| formula | symmetry | functional | ΔH_f [eV atom⁻¹] |
|---|---|---|---|
| GaAl₂C | #194 | r2SCAN | -0.09 |
| TaCo₂ | #141 | PET-OMat-S (machine-learned potential) | -0.22 |
| ZrW₃Si₂ | #42 | SOGGA11 | -0.16 |
| C₄₄H₃₄N₂Se₆ | #2 | rVV10 | -0.03 |